First-principles data

[r2SCAN meta-GGA] LuBe2Si2 in I4/mmm: E_form = -0.3 eV per atom
[GGA-PBEsol] monoclinic MgTi2TaN5 in Cm: E_form = -1.3 eV per atom
[r²SCAN+D4] trigonal ordered Ta0.4Nb0.6Te2 in P-3m1: E_form = -0.5 eV per atom
[r2SCAN meta-GGA] cubic Pa4Sb3 in I-43d: E_form = -0.5 eV per atom
[r2SCAN meta-GGA] EuCu in Pnma: E_form = -0.1 eV per atom
[r2SCAN meta-GGA] MgGeB2O6 in C2/c: E_form = -2.4 eV per atom
[GGA-PBEsol] Na2VSiO5 in P4/nmm: E_form = -2.4 eV per atom
[r2SCAN meta-GGA] monoclinic Cu2Mn3O8 in C2/m: E_form = -1.6 eV per atom
[r2SCAN meta-GGA] tetragonal NbVO5 in P4/nmm: E_form = -2.7 eV per atom
[GGA-PBE] orthorhombic TiVCSe in Pnma: E_form = -0.8 eV per atom
[r²SCAN+U] KLiMn2Si4O12 in C2/m: E_form = -2.8 eV per atom
[r2SCAN meta-GGA] CsRb3Cu2P2 in Pm: E_form = -0.4 eV per atom
[r2SCAN meta-GGA] triclinic Ag2PdCl5 in P-1: E_form = -0.6 eV per atom
[r2SCAN meta-GGA] rhombohedral ordered YMg0.5Zn1.5 in R-3m: E_form = -0.3 eV per atom
[r2SCAN meta-GGA] cubic Ba2CaOsO6 in Fm-3m: E_form = -2.5 eV per atom
[r2SCAN meta-GGA] LiPrPb6 in Fm-3m: E_form = -0.3 eV per atom
[r²SCAN+D4] PH2Cl in Pnma: E_form = -0.3 eV per atom
[r2SCAN meta-GGA] tetragonal LaFeTh2N5 in I4/mcm: E_form = -1.3 eV per atom
[GGA-PBE] monoclinic Mg3In2Te6 in C2: E_form = -0.6 eV per atom
[r²SCAN+U] monoclinic Cs3NiCl5 in P2_1/m: E_form = -1.9 eV per atom
[r²SCAN+U+rVV10] rhombohedral MnNbI6 in R3: E_form = -0.7 eV per atom
[r2SCAN meta-GGA] monoclinic RhSbO4 in P2/c: E_form = -1.3 eV per atom
[r2SCAN meta-GGA] monoclinic RbMn2I3Br2 in C2: E_form = -1.2 eV per atom
[r2SCAN meta-GGA] orthorhombic SrRu2Ge2 in Fddd: E_form = -0.6 eV per atom